Simulation summary

Q: What does DFT (r2SCAN) give for a sheet of SnBiSbSe4 (remark: doubtful)?
A: The IP is 5.69 eV.

Task: estimate the hybrid DFT (HSE06) result for a 2D sheet of As₂SeS₂.
Answer: IP 6.34 eV

Task: estimate the HSE06@PBE result for a 2D sheet of SnSe₂ (-1.2% uniaxial strain in its plane, at right angles to a shortest lattice vector).
Answer: IP 6.45 eV

Q: What does revTPSS give for a sheet of WMoSe4 (+2% biaxial strain in its plane)?
A: The IP is 5.42 eV.

Task: estimate the HSEsol result for a 2D sheet of In₂SeS.
Answer: IP 6.75 eV

Task: estimate the DFT-PBE result for a 2D sheet of AgInI₂.
Answer: IP 5.59 eV

Task: estimate the DFT-PBE result for a 2D sheet of Pb₂SSe (remark: doubtful).
Answer: IP 4.42 eV

Q: What does r2SCAN+SOC give for a 2D sheet of W₂Se₃Te (remark: doubtful)?
A: The IP is 4.68 eV.

Task: estimate the hybrid DFT (HSE06) result for a 2D sheet of WSe₂ (on the lattice of WS2).
Answer: IP 5.36 eV

Q: What does PBE+D3(BJ) give for a 2D sheet of InGaS₂ (on the lattice of InGaSe2) (remark: doubtful)?
A: The IP is 6.20 eV.

Task: estimate the DFT (LDA) result for a sheet of InS (-0.5% biaxial strain in its plane).
Answer: IP 5.93 eV

Task: estimate the DFT-PBE result for a 2D sheet of Re₂HfMoS₄Se₄ (remark: doubtful).
Answer: IP 5.08 eV

Task: estimate the DFT-PBEsol result for a 2D sheet of MoTe₂ (-0.5% biaxial strain in its plane).
Answer: IP 4.92 eV

Task: estimate the hybrid DFT (HSE06) result for a sheet of CaH2O2 (on the lattice of CdH2O2).
Answer: IP 6.01 eV

Task: estimate the HSE06@PBE result for a 2D sheet of ZrPtS₂Se₂ (+3% uniaxial strain in its plane, at right angles to a shortest lattice vector) (remark: doubtful).
Answer: IP 5.86 eV

Task: estimate the DFT-PBE result for a 2D sheet of BiGaSeTe₂ (on the lattice of BiSbSeTe2).
Answer: IP 5.46 eV

Task: estimate the PBE0@PBE result for a sheet of MoSe2.
Answer: IP 5.79 eV

Q: What does LAK give for a sheet of MoSSe (remark: doubtful)?
A: The IP is 6.20 eV.

Q: What does hybrid DFT (HSE06) give for a 2D sheet of HfTiAs₂Br₂ (+1% biaxial strain in its plane) (remark: doubtful)?
A: The IP is 5.68 eV.

Q: What does PBE0@PBE give for a 2D sheet of MgPbO₂ (-3% biaxial strain in its plane) (remark: doubtful)?
A: The IP is 5.37 eV.

Q: What does DFT-PBE give for a sheet of BiI3?
A: The IP is 6.60 eV.

Task: estimate the DFT-PBE result for a 2D sheet of GeCrTe₃.
Answer: IP 4.80 eV

Task: estimate the MS2 result for a 2D sheet of Ge₄Te₃S.
Answer: IP 4.40 eV

Q: What does DFT-PBEsol give for a sheet of NaBiCl4?
A: The IP is 7.49 eV.

Q: What does DFT-PBE give for a sheet of Mo2S3Se (+0.5% biaxial strain in its plane) (remark: doubtful)?
A: The IP is 5.97 eV.

Task: estimate the DFT-PBEsol result for a 2D sheet of Ga₃SbTe₆ (remark: doubtful).
Answer: IP 4.74 eV

Task: estimate the DFT (LDA) result for a 2D sheet of ZrS₂.
Answer: IP 6.49 eV

Task: estimate the DFT-PBE result for a 2D sheet of SnSSe (+3% biaxial strain in its plane).
Answer: IP 6.23 eV

Q: What does DFT (LDA) give for a 2D sheet of CdSn₃O₄ (+2% uniaxial strain in its plane, at right angles to a shortest lattice vector) (remark: doubtful)?
A: The IP is 4.50 eV.

Q: What does DFT (r2SCAN) give for a 2D sheet of HfZrS₄ (on the lattice of HfTiS4)?
A: The IP is 6.47 eV.

Task: estimate the revPBE result for a 2D sheet of VSSe (on the lattice of MoSSe) (remark: doubtful).
Answer: IP 5.25 eV

Q: What does PBEsol+SOC give for a 2D sheet of GaAlTe₂ (remark: doubtful)?
A: The IP is 5.23 eV.